First-principles data

PbCdSeTe (space group R3m) | DFT (PBE) | lattice constant a: 4.361 Å | lattice constant c: 21.28 Å | density: 7.476 g/cm³ | mean distance to the nearest neighbour: 3.006 Å | shortest distance between two atoms: 2.924 Å